Simulation summary

At the r2SCAN level, Ni8In2Bi (space group #123) shows an average net Bader charge per Ni atom of -0.15 e, an average net Bader charge per In atom of 0.54 e and an average net Bader charge per Bi atom of 0.15 e. At the r2SCAN level, K2Tl(CO3)2 (space group #12) shows a first-neighbor distance r(C–O) of 1.26 angstrom, a first-neighbor distance r(Tl–O) of 2.44 angstrom and a first-neighbor distance r(K–O) of 2.75 angstrom. According to r2SCAN, TbCr6Ge6 (space group #38) (remark: 4f moments left out) has a normalized volume derivative of the magnetic moment, (V/M)(dM/dV) of 1.61 and a bulk modulus of elasticity of 77.0 GPa. At the r2SCAN level, Co2ZnAl3 (space group #123) shows a bulk elastic modulus of 141 GPa. According to r2SCAN, V4Mn2Fe3 (space group P-3m1) has an electronic density of states at the Fermi level N(E_F) of 0.46 per eV per atom. According to r2SCAN+rVV10, C10H18Cl3EuN2O5 (space group P-1) has a calculated bandgap of 0.2 eV. At the r2SCAN level, WPtAu (space group #129) shows a tungsten 5d density of states at the Fermi energy per eV per tungsten atom of 0.53, a platinum 5d density of states at the Fermi energy per eV per platinum atom of 0.28 and a gold 5d density of states at the Fermi energy per eV per gold atom of 0.11. According to r2SCAN+rVV10, Sr8AsP3Cl4 (space group #166) has a 4s-projected electron count per As site in the occupied bands of 1.7, an As 4s-band center vs. VBM (occupied states) of -8.73 eV, a 4p-projected electron count per As site in the occupied bands of 5.0, an As 4p-band center vs. VBM (occupied states) of -0.59 eV, a 3p-projected electron count per P site in the occupied bands of 5.0 and a P 3p-band center vs. VBM (occupied states) of -0.67 eV. At the r2SCAN level, MnPd4Al (space group Cmmm) shows an elastic stiffness constant C11 of 226 GPa, an elastic stiffness constant C12 of 146 GPa, an elastic stiffness constant C13 of 109 GPa, an elastic stiffness constant C22 of 192 GPa, an elastic stiffness constant C23 of 150 GPa and an elastic stiffness constant C33 of 224 GPa. At the r2SCAN level, BaMg2AgAu (space group #107) shows a first-neighbor distance r(Mg–Au) of 2.78 angstrom, a first-neighbor distance r(Mg–Ag) of 2.86 angstrom and a first-neighbor distance r(Ba–Au) of 3.52 angstrom. According to r2SCAN, ScMn6Ga6 (space group Imm2) has a plasma frequency of 1.75 eV, a root mean square (RMS) electron velocity on the Fermi surface of 2.02 ×10⁵ m/s, a ρ_0 × λ of 35.5 ×10⁻¹⁶ Ω m², a minimum unscreened plasma frequency of 1.43 eV, a maximum Drude plasma frequency of 2.23 eV and a product of resistivity and electron mean free path along the most favourable axis of 23.2 ×10⁻¹⁶ Ω m². At the r2SCAN level, Li3AmO4 (space group #139) shows a largest sphere-integrated spin magnetic moment of 3.73 μB. According to r2SCAN, CaMg3Ir (space group #11) has a real part of the dielectric constant at a wavelength of 633 nm of -10 and an imaginary relative permittivity (2nk) at 633 nm of 13. At the r2SCAN level, Ba3CoN2F (space group P4/mmm) shows a plasma frequency of 1.80 eV, a root mean square (RMS) electron velocity on the Fermi surface of 2.81 ×10⁵ m/s, a ρ_0 × λ of 48.4 ×10⁻¹⁶ Ω m², a minimum unscreened plasma frequency of 0.92 eV, a maximum Drude plasma frequency of 2.10 eV and a product of resistivity and electron mean free path along the most favourable axis of 35.2 ×10⁻¹⁶ Ω m². According to r2SCAN, AgRhS2 (space group #194) has a 4d-projected electron count per Ag site in the occupied bands of 9.8, an Ag 4d-band center vs. VBM (occupied states) of -3.74 eV, a 4d-projected electron count per Rh site in the occupied bands of 7.8, a Rh 4d-band center vs. VBM (occupied states) of -2.43 eV, a 3p-projected electron count per S site in the occupied bands of 4.5 and a S 3p-band center vs. VBM (occupied states) of -3.56 eV. According to r2SCAN, Er5Ga3 (space group #193) has an electronic density of states at the Fermi level N(E_F) of 0.91 per eV per atom. At the r2SCAN shifted to the HSE06 gap level, scandium phosphate (space group #63) shows a direct absorption onset at α = 1 μm⁻¹ of 5.90 eV, a calculated energy difference ΔE (absorption onset minus band gap) of 0.46 eV, a direct absorption onset at α = 10 μm⁻¹ of 6.86 eV, an optical absorption coefficient for vertical transitions at a wavelength of 589 nm of 0.00 per μm and a maximum theoretical PV efficiency for a 0.5-micrometer-thick absorber (direct absorption only) of 0.0 %. At the r2SCAN level, LaNi9Si3 (space group #12) shows a bare intraband plasma frequency ħω_p of 2.66 eV, a minimum unscreened ħω_p over polarizations of 2.44 eV, a lowest plasmon frequency of 15.61 eV, a plasmonic figure of merit −ε′/ε″ at 633 nm of 0.25, a fraction of incident sunlight absorbed by an opaque specimen of 38 % and a visible light transmittance of a 10 nm film of 24 %. According to r2SCAN, Rh2Al8Si (space group #12) has an electronic density of states at the Fermi level N(E_F) of 0.22 per eV per atom. At the r2SCAN level, C10H12N2O10Zn2 (space group #14) shows a r²SCAN bandgap excluding SOC of 3.01 eV. At the r2SCAN level, AgIrF5 (space group #15) shows an average net Bader charge per Ag atom of 0.90 e, an average net Bader charge per Ir atom of 2.15 e and an average net Bader charge per F atom of -0.61 e. At the r2SCAN level, 119Sn Mössbauer spectroscopy of silver tin diselenide (space group #123) shows a Sn Mössbauer shift δ (w.r.t. CaSnO3 or SnO2) of 3.04 mm/s, a Sn quadrupole splitting of 0.45 mm/s, a zz component of the Sn electric-field-gradient tensor in its principal axis system of -5.43 ×10²¹ V/m² and an electric field gradient asymmetry η at the tin nucleus of 0.00. At the r2SCAN level, AgAlSiSe4 (space group #82) shows a r²SCAN bandgap excluding SOC of 2.40 eV. According to r2SCAN, Ba2Pd4ZnSn3 (space group #115) has an average Bader volume of Ba of 26.1 Å3, an average Bader volume of Pd of 24.0 Å3, an average Bader volume of Zn of 17.6 Å3 and an average Bader volume of Sn of 24.0 Å3.